Simulation summary

Within LDA, In3B5N8 [P3m1] is found to have a density of states N(E) averaged over approximately E_F ± 0.4 eV of 0.248 states/eV per atom.